Calculated properties

* NaSr2CBr [P4mm]: DFT-LDA calculated band gap 0.00 eV
* monoclinic molybdenum diarsenide (MoAs2) [C2/m, No. 12], +5.4% shear strain between [001] and [010]: PET-MAD-S 1.6 (machine-learned potential) total energy per atom referenced to zero strain 12.95 meV/atom, shearing stress 4.439 GPa
* orthorhombic SiC3 [Imm2, No. 44], +3% uniaxial strain along [100]: GFN1-xTB (tight binding) calculated min. direct gap 1.602 eV
* monoclinic ordered CdSe0.25Te0.75 [Pm, No. 6]: DFT-LDA (remark: doubtful: it includes the strain energy of another functional's geometry) ΔEf -0.37 eV per atom
* orthorhombic Sn2Cu3Co3 [Amm2, No. 38], -4.5% biaxial strain in the (001) plane: RPBE near-Fermi-level density of states (DOS, window half-width ≈ 0.2 eV) 0.964 states/eV per atom, DOS spin polarization near EF -50.58 %, maximum local spin moment 1.018 μB
* monoclinic Mo5TaN6 [C2/m, No. 12]: DFT-LDA ΔEf -0.94 eV per atom
* Ru3Sn2 [R-3m]: PET-OMat-S (machine-learned potential) elastic modulus C44 28.76 GPa, Poisson's ratio νH in the Hill approximation 0.422, longitudinal sound velocity vl (polycrystalline) 4.301 km s⁻¹, transverse acoustic velocity vT in polycrystalline form 1.581 km s⁻¹, Debye temperature (elastic) 204.1 K
* orthorhombic ordered Al0.25Sc0.75N [Pmmm, No. 47]: DFT (PBE) ΔEf -1.88 eV per atom